We ran ωB97M-V/SMD//B3LYP-D4 with no outer waters on aqueous [MoO2(H3SiO4)2(H2O)2] (distorted octahedral, singlet, ligand bound by 2 O, protonated at O ×6; ligand, in any protonation state: silicate) and found that its partial charge on Mo from IAO population analysis is 1.89 e, its IAO ligand charge q(H3SiO4), mean per ligand is -0.40 e, its mean IAO partial charge per oxo oxygen is -0.59 e, its mean IAO partial charge on the H₂O ligands is 0.05 e and its most positive IAO partial charge among the hydrogen atoms is 0.433 e.